Calculated properties

compound & space group & case & theory & remark & result \\
\hline
cubic AuAgHg2 & Fm-3m & - & PBEsol & without LO-TO splitting & highest zone-center phonon frequency 111 cm-1 \\
Si5Ge4Sn & R3m & at 2 GPa & GFN1-xTB (tight binding) & - & volume 23.1 Å³/atom \\
trigonal Ag3In & P-3m1 & -2.4% equibiaxial strain in (0001) & PBEsol & without LO-TO splitting & highest zone-center phonon frequency 169 cm-1 \\
orthorhombic SnGeO4 & Cmmm & - & LDA & - & lowest optical phonon at the zone centre (negative if imaginary) 114.9 cm⁻¹ \\